Computed values

rhombohedral Cs3RbGd4Se8 in R-3m by HSE06 hybrid DFT (remark: doubtful: it includes the strain energy of another functional's geometry) -> formation energy referenced to the R-3m phases of RbGdSe2 and CsGdSe2 3.387 meV per atom